{"formula": "CaMg2Bi2", "sg": "P-3m1", "xc": "PBEsol", "E_f [eV atom⁻¹]": -0.58}
{"formula": "SnW3O8", "sg": "Immm", "xc": "PBEsol", "E_f [eV atom⁻¹]": -1.80}
{"formula": "Mg2ZnHgSTe3", "sg": "Pmm2, no. 25", "xc": "LDA", "E_f [eV atom⁻¹]": -0.62}
{"formula": "Ge3Sb2S3Te3", "sg": "Cm, no. 8", "xc": "r2SCAN", "E_f [eV atom⁻¹]": -0.08}